We ran MS2 on rhombohedral BiAlO3 in R3c (+2.4% uniaxial strain along [11-20], other dimensions held) (remark: doubtful) and found that its reciprocal of the direction-averaged inverse hole effective mass is 2.464 mₑ. We ran MACE-MPA-0 (machine-learned potential) on ScTaCo in P4/nbm and found that its incompressibility is 128 GPa. We ran DFT-HSE06 on InGaS₃ in P6₁ (-1% (0001) biaxial strain) and found that its out-of-plane strain normal to (0001) is 0.381 %. When CuTePSe in R3m is calculated with PBEsol+D3(BJ) (remark: doubtful: it includes the strain energy of another functional's geometry), the formation energy is 0.17 eV per atom.